Simulation summary

rev-vdW-DF2//r2SCAN+rVV10 gives the etch step (*Si)3Si(CH3) + HBr(g) → (*Si)2SiBr(CH3) + *SiH (HBr breaking the Si-Si back bond) on Si(111) surface with each topmost Si atom capped by a single CH3 (periodic slab with a lateral area of 1.15 nm²) (remark: not checked against measurements) an energy of adsorption before reaction (negative = favourable) of -0.14 eV and a ΔE (separated reactants → product) of 1.11 eV.

RPBE//r2SCAN+rVV10 predicts that the etch step (*Ge)3GeCl + HCl(g) → (*Ge)2GeCl2 + *GeH (HCl breaking the Ge-Ge back bond) on Ge(111):H (1 H per top Ge) (periodic slab with a lateral area of 1.25 nm²) (remark: not checked against measurements) has an energy of adsorption before reaction (negative = favourable) of -0.02 eV and a ΔE (separated reactants → product) of 1.07 eV.

r2SCAN+rVV10 predicts that the reaction Si-O-H* + LaCp3 → Si-O-La(C5H5)2* + CpH (next cycle's ligand exchange; following O-H* + SiCl4 → O-SiCl3* + HCl and then O-SiCl3* + H2O → O-SiCl2(OH)* + HCl and then O-SiCl2(OH)* + H2O → O-SiCl(OH)2* + HCl and then O-SiCl(OH)2* + H2O → O-Si(OH)3* + HCl; the grafted Si is bonded to one O of the surface) on α-cristobalite SiO2(101) with 4.9 single silanols per nm² (1.63 nm² cell) (remark: not checked against measurements) has a pre-reaction adsorption energy (negative = energetically favorable) of -1.46 eV, an E_rxn (non-interacting reactants to non-interacting products) of -0.37 eV, a ΔE_rxn (separated reactants → separated products, best site found) of -0.89 eV, an energy of the adsorbed products relative to the separated reactants, prior to desorption of -1.16 eV and a ΔE_des (gaseous product) of 0.79 eV.